Computed values

At the r2SCAN level, lanthanum gadolinium arsenide (La2GdAs2) (space group P-3m1) shows an atomic volume of 32 Å3/atom.
At the r2SCAN level, CaRh2As2 (space group I4/mmm) (no spin) shows an atomic volume of 18 Å3/atom.